2×1-reconstructed clean Si(001) surface at −3.0% biaxial in-plane strain, reaction P (adatom) + Si (top layer) → P (top layer) + Si (adatom) (an adatom's exchange into the top layer), surface cell area 2.22 nm² | RPBE//r2SCAN+rVV10 (remark: not checked against measurements) | reaction energy ΔE 0.28 eV | reaction energy to the product, at the best site found -0.15 eV
clean Ru(0001) surface, reaction MoCl5 → MoCl5* (between the inhibitors) at a full inhibitor layer of butanal (bound by butanal → C4H7O* + ½ H2; 3.8 per nm²), 1.57 nm² surface unit cell | r2SCAN+rVV10 (remark: not checked against measurements; the top may be a constrained point on the way into the layer) | ΔETS (vs. separated reactants) -1.43 eV
moly disilicide (MoSi₂) (I4/mmm), C11b structure, [001] tension at a constant hydrostatic pressure of 4 GPa, other stress components relaxed, stress and strain relative to the hydrostatic state | r²SCAN (remark: past the first instability in r2SCAN) | ε_trans (⊥ load, ⊥ [100]) at ε_axial = +12.5% -2.1 % | ε_trans (⊥ load, ⊥ [100]) at ε_axial = +15% -2.5 % | ε_trans (⊥ load, ⊥ [100]) at ε_axial = +17.5% -2.8 % | ε_trans (⊥ load, ⊥ [100]) at ε_axial = +20% -3.1 % | ε_trans (⊥ load, ⊥ [100]) at ε_axial = +22.5% -3.4 %
polar orthorhombic (Pca21) Hf0.5Zr0.5O2 with B on 6.25% of the cation sites and compensating vacancies on 1.56% of the O sites, stress-free, one quasi-random Hf15Zr15B2O63 cell, single domain, axis 1 the long one and 3 along the polarization as counted from fluorite | PBEsol (remark: not checked against measurements) | elastic constant C11 327 GPa | elastic constant C22 348 GPa | elastic constant C33 361 GPa | elastic constant C23 119 GPa | elastic constant C13 111 GPa | elastic constant C12 123 GPa
a-InGaZnO₄ at a low density of 5.24 g/cm³, Ga atom (bonded to 4 O at 1.82 to 1.88 Å), sample 8, generated by quenching, no defect introduced | r2SCAN with semicore states (remark: such values missed their lab check; a learned potential made the glass; the sign means little, as η is near 1) | ⁷¹Ga quadrupolar coupling constant C_Q -8.9 MHz
bare W(110), bis(tert-butylimido)bis(dimethylamido)molybdenum adsorbed on a full inhibitor layer of butylphosphonic acid (bound by BuPO3H2 → PC4H10O3* + ½ H2; 5.4 per nm²), 1.48 nm² cell | optB88-vdW//r2SCAN+rVV10 (remark: not checked against measurements; the reference layer relaxed to a lower form) | adsorption energy for molecular (undissociated) adsorption, negative if favorable -0.98 eV
Rh2Si (Pnma), averaged over orientations, single crystal with fully diffuse surfaces | r2SCAN + a Boltzmann size-effect model (remark: not checked against measurements; its bulk resistivity comes from a calculation that missed its lab check) | line resistivity at 295 K (5 nm CD, aspect ratio 1) 84.5 μΩ-cm | line resistivity at 295 K (10 nm CD, aspect ratio 1) 69.4 μΩ-cm | line resistivity at 295 K (20 nm CD, aspect ratio 1) 62.1 μΩ-cm | line resistivity at 295 K (50 nm CD, aspect ratio 1) 57.9 μΩ-cm
a free-standing (111) film of 2 cation layers cut from monoclinic (P21/c) Hf0.5Zr0.5O2, Hf and Zr in alternate planes, with 4 × (O replaced by 2 F) on each face per 49 Å² cell | HSE06 on r2SCAN+rVV10 geometries (remark: this method missed its lab check; it may have no barrier to the lower form; only metastable; the k-mesh can miss a band edge) | IE from the bulk valence band edge (higher-E_vac face) 10.97 eV | depth of the bulk valence band maximum below the lower of the two surface vacuum levels 10.95 eV
wurtzite ZnO with Be on 8.33% of the cation sites, (0001) film at -2% biaxial strain, one quasi-random Zn44Be4O48 cell | r2SCAN+rVV10 (remark: not checked against measurements) | kt^2 4.7 %
a 3-layer stack of InSe in AbbA BccB CaaC stacking, sites lettered from the bottom, anions in capitals | LDA (remark: not checked against measurements) | interlayer gap d between layers 1 and 2 from the bottom, measured between facing atomic planes 2.871 angstrom | interlayer gap d between layers 2 and 3 from the bottom, measured between facing atomic planes 2.871 angstrom
second transition state in the aqueous cleavage of the Si-O bond of SiH2(OH)-OSiH3 (a cluster model of hydrogen silsesquioxane) by water (helped by H3PO4), 3 further explicit waters, etchant at 1 mol/L, associative path; at this point: Si-O breaks and 4 H transfers | ωB97M-V/SMD//B3LYP-D4 | WBI of the Si–O bond to the leaving group 0.43 | q_IAO(central Si) 1.34 e | IAO charge on the leaving O -0.98 e
amorphous HfO₂ with 6.7 OH/nm², reaction [C4H9S]* + HfCp(NMe2)3 → NMe2* + [C4H9S]Hf(C5H5)(NMe2)2 (HfCp(NMe2)3 = (cyclopentadienyl)tris(dimethylamido)hafnium) at a full inhibitor layer of butanethiol (bound by BuSH + OH* → C4H9S* + H2O; 3.3 per nm²), 1.19 nm² surface unit cell | optB88-vdW//r2SCAN+rVV10 (remark: not checked against measurements; from a constrained structure, not a true saddle; one patch of a glass that a learned potential made) | ΔETS (vs. separated reactants) 0.31 eV | activation energy Ea referenced to the adsorbed state 1.39 eV
(111)-cut slab of cubic ZrO₂ (P4̄3m) with 5 cationic layers and vacuum on both sides, at +3% biaxial strain, bare, held to its symmetry | r2SCAN+rVV10 (remark: not checked against measurements; keeps its phase only while its symmetry is held) | interlayer spacing between cation layers 1 and 2 (numbered from the positively polarized surface) 2.813 angstrom | interlayer spacing between cation layers 2 and 3 (numbered from the positively polarized surface) 2.858 angstrom | interlayer spacing between cation layers 3 and 4 (numbered from the positively polarized surface) 2.854 angstrom | interlayer spacing between cation layers 4 and 5 (numbered from the positively polarized surface) 2.812 angstrom
clean Mo(110) vs. amorphous SiO₂ with 4.1 OH/nm², initial uptake of Mo(CO)6 after the inhibitor C6H6 (100 Pa; a layer with a one-molecule gap in each cell wherever it stays), precursor partial pressure 10 Pa | transition-state theory on r2SCAN+rVV10 (no better than guessing on published processes) (remark: this method missed its lab check on sticking probabilities; first steps on ideal surfaces, not a film's selectivity; one patch of a glass that a learned potential made; the slab has a lower form; this approach missed its lab check on selectivity; uptake on Mo(110) may be too high) | log10 of the ratio of the uptake rate on Mo(110) to that on SiO₂ at 150 °C 9.9 | log10 of the ratio of the uptake rate on Mo(110) to that on SiO₂ at 250 °C 8.8 | log10 of the ratio of the uptake rate on Mo(110) to that on SiO₂ at 350 °C 8.1
Si–H bond-breaking step for Si(OSiH₃)₃-H + HF in aqueous solution (Si native oxide cluster model), 1 M etchant, 3 more waters treated explicitly, associative channel | DLPNO-CCSD(T)/CBS//B3LYP-D4 plus ωB97M-V/SMD solvation (remark: this method missed its lab check; the change with temperature is unreliable) | log10 of the reaction rate per bond in 1/s from the Eyring equation at 80 °C with 1 M etchant -2.8
corundum (aluminium oxide), Hf–N complex (Hf_Al–N_O), charge 0, C1 symmetry, atom: the defect's N, with 3 Al and 1 Hf as neighbours | r²SCAN (remark: the structure may be metastable in r2SCAN) | maximum eigenvalue of the atom's 3×3 on-site Hessian block (all other atoms frozen) 36.7 eV/Å² | intermediate principal value of the onsite force-constant tensor Φii (all other atoms clamped) 27.1 eV/Å² | lowest eigenvalue of the single-atom Hessian (all other atoms frozen) 15.8 eV/Å²
alpha-quartz silicon dioxide (P3₂21), C–Li complex (C_O–Liᵢ), charge 0, C1 symmetry, atom: the defect's C, with 3 Si as neighbours | r²SCAN (remark: further local modes may be missing) | highest local vibrational mode (LVM) frequency with only this atom allowed to move 897 1/cm | ν̃_E (intermediate-stiffness axis, all other atoms fixed) 817 1/cm | ν̃_E (softest axis, all other atoms fixed) 453 1/cm
regular Si-O bond near the interface of orthorhombic Hf0.5Zr0.5O2(100) on amorphous SiO2, 0.6 Å into the amorphous SiO2 from interface 1, total charge 0, reaction: among the atoms of Si-O + HF, a step that breaks Hf-O, Hf-O, Si-O, Si-F and O-H and forms Hf-O, Hf-O, Si-F, Si-O and O-H | HISS + transition-state theory with a kT/h prefactor (remark: one path at one site in one model; a more direct path may be much lower; may include a change elsewhere in the stack; more than one step, with one saddle converged; not checked against measurements) | log10 kf (kf in s⁻¹, ZPE-corrected) at 125 °C -15.7 | log10 kf (kf in s⁻¹, ZPE-corrected) at 400 °C -3.8 | log10 k_−1 (k_−1 in s⁻¹, reverse step, ZPE-corrected) at 125 °C 10.5 | log10 k_−1 (k_−1 in s⁻¹, reverse step, ZPE-corrected) at 400 °C 11.7
the reaction SiH2Cl* → SiHCl* + H* on Mo(321) | harmonic transition-state theory on rev-vdW-DF2 (remark: this method missed its lab check on barriers) | base-10 logarithm of the forward reaction rate constant in s⁻¹ at 200 °C 12.6 | base-10 logarithm of the forward reaction rate constant in s⁻¹ at 300 °C 12.7 | base-10 logarithm of the forward reaction rate constant in s⁻¹ at 400 °C 12.9 | 300 °C reverse rate constant per site at unit coverages, log10(k/s⁻¹) 8.8
aqueous SiF₃-OSi(OH)₃ + H₂SO₄ reaction (Si–O cleavage, SiO₂ cluster model), 3 extra explicit H2O, [preassociated etchant] = 1 M, associative mechanism | PBE0-D3(BJ)/SMD//B3LYP-D4 (remark: this method missed its lab check) | free energy of the product complex with respect to the isolated reactants at 25 °C 37.7 kJ mol⁻¹
free pair of neutral phosphorus and hafnium atoms, energy: CM frame, scattering: classical, potential: repulsive part, state: lowest found | scalar-relativistic r2SCAN (remark: not checked against measurements) | diffusion cross-section Q⁽¹⁾ at E = 100 eV 3.96 Å² | diffusion cross-section Q⁽¹⁾ at E = 300 eV 2.44 Å² | diffusion cross-section Q⁽¹⁾ at E = 1000 eV 1.27 Å² | diffusion cross-section Q⁽¹⁾ at E = 3000 eV 0.650 Å²
InAs(110) clean surface, reaction Mg (adatom) + In (top layer) → Mg (top layer) + In (adatom) (an adatom's exchange into the top layer), surface cell area 1.57 nm² | transition-state theory on HSE06-D3(BJ)//r2SCAN+rVV10 (remark: not checked against measurements) | log10 of the rate constant in s⁻¹ at 400 °C 5.3 | log10 of the rate constant in s⁻¹ at 550 °C 6.6 | log10 of the rate constant in s⁻¹ at 700 °C 7.5
Ta₄N₃ (I4/mmm), Ni substitutional on Ta, ordered alloy, most stable of the symmetry-inequivalent sites | RPBE on r2SCAN geometries (remark: not checked against measurements) | defect formation energy of dissolved Ni, chemical potentials fixed by bulk Ni and bulk Ta 1.21 eV
zinc-blende SiGe, Y substitutional on Si, ordered alloy, ground-state structure in each charge state | HSE06 (remark: not checked against measurements) | lowest principal value of the defect elastic dipole, q = +1, Fermi energy at the valence-band maximum (expansion positive) 3.1 eV | middle principal elastic dipole moment at charge +1, Fermi level at VBM (sign convention: positive expands the crystal) 6.5 eV | most positive principal value of the elastic dipole tensor for charge state +1, Fermi level pinned at the VBM (positive for an expansive defect) 11.7 eV